First-principles data

crystal & case & method & remark & result \\
\hline
CH3 adsorbed on Si-terminated NbSi2(10-12) precovered with 7.8 CH3O per nm² & 1.53 nm² cell & rev-vdW-DF2 & this method missed its lab check on clean surfaces; the surface itself rearranges; the layer rearranges into a higher form than its reference, and a lower one may exist & binding energy to the surface (negative if bound) -1.69 eV; weakening of adsorption relative to the clean surface (positive if weaker) 0.86 eV \\
dicobalt hexacarbonyl tert-butylacetylene adsorbed on chlorinated rutile TiO2(110), with 2.6 terminal Cl and 2.6 bridging Cl per nm² & adsorbed without dissociation, 0.44/nm² & RPBE-D3//r2SCAN+rVV10 & not checked against measurements; depends on the slab's thickness & ΔE$_{ads}$ (negative means binding) -0.78 eV \\
SiMe3Cl adsorbed on α-cristobalite SiO2(101) with 4.9 OCH3 per nm² & adsorbed without dissociation, 0.61/nm² & RPBE-D3//r2SCAN+rVV10 & not checked against measurements; distant slab atoms move, so it may depend on the cell's size & ΔE$_{ads}$ (negative means binding) -0.41 eV \\
Mo(PF3)6 adsorbed on Si-terminated tetragonal MoSi2(112) precovered with 2.4 Cl per nm² & 1.65 nm² cell & optB88-vdW//rev-vdW-DF2 & the same calculation in rev-vdW-DF2 missed its lab check on clean surfaces & binding energy to the surface (negative if bound) -0.89 eV; weakening of adsorption relative to the clean surface (positive if weaker) -0.15 eV \\
ZnEt2 adsorbed on fluorinated hexagonal La2O3(0001), with 15.0 F per nm² & adsorbed without dissociation, 0.83/nm² & r2SCAN+rVV10 & not checked against measurements; one of several forms of this termination; the surface is metastable, as it has a lower form & ΔE$_{ads}$ (negative means binding) -0.75 eV \\
ScCp3 adsorbed on Al/Sc-terminated Al3Sc(111) precovered with 2.5 CH3CH(CH2)CH3 per nm² & cell cross-section 2.03 nm^2 & r2SCAN+rVV10//rev-vdW-DF2 & the same calculation in rev-vdW-DF2 missed its lab check on clean surfaces & binding energy to the surface (negative if bound) -1.51 eV; weakening of adsorption relative to the clean surface (positive if weaker) -0.03 eV \\
Me3Ga on the clean (110) face of IrO$_{2}$ & adsorbed without dissociation, 0.83/nm² & r2SCAN+rVV10 & this method missed its lab check; distant slab atoms move, so it may depend on the cell's size; the thin slab distorts; at best metastable, as a reacted form is lower in r2SCAN+rVV10 & ΔE$_{ads}$ (negative means binding) -2.19 eV \\
HiPr-amd adsorbed on Al-terminated Ni2Al3(10-11) & HiPr-amd: N,N'-diisopropylacetamidine & rev-vdW-DF2 & this method missed its lab check & binding energy to the surface (negative if bound) -2.29 eV; E$_{form}$ (ref. CH$_{4}$(g), NH$_{3}$(g), H$_{2}$(g)) 4.40 eV \\